Computed values

With r²SCAN, we obtain for an O atom (bonded to 1 In and 3 Zn; 2.35 Å from the defect) at an O vacancy with one H 2.1 Å away (charge -1; as H on metal; the missing O was bonded to 2 In and 2 Zn; the metals nearest to the vacant site are Zn at 1.7 Å, In at 2.0 Å, Zn at 2.3 Å, In at 2.6 Å and Zn at 2.6 Å) in a-InZnO (In:Zn = 1:3) (remark: not checked against measurements; a learned potential made the glass; it may ionize in a larger cell; metals trap two of the electrons, and in HSE06 such forms are almost never as stable as charge +1; without the cell's charged background, about 0.2 eV higher per unit of positive charge; with the core hole its sign may differ) an initial-state O 1s core-level shift (CLS) from the mean O binding energy in the defect-free film of -0.10 eV and an O 1s binding energy shift in the initial-state approximation, relative to the same atom without the defect of -0.23 eV. With r²SCAN+rVV10, we obtain for the band of the antisymmetric C-H stretch of CH3 bonded to Al (2 modes per cell) at the reacting site after the step AlMe3 → AlMe2* + Me* on bare Mo(110) (1.1 nm² cell) (remark: not checked against measurements; the product may have lower forms) an infrared intensity I_⊥ (per cell, field perpendicular to the surface plane) of 0.8 km/mol.